Calculations on CdMgSSe (R3m) with MS2 yield a hole mass (harmonic mean over directions) of 0.460 m_e.
Calculations on Cu3In2GaO6 (C2/m, monoclinic) with LDA (remark: doubtful) yield a hole mass (harmonic mean over directions) of 4.488 m_e.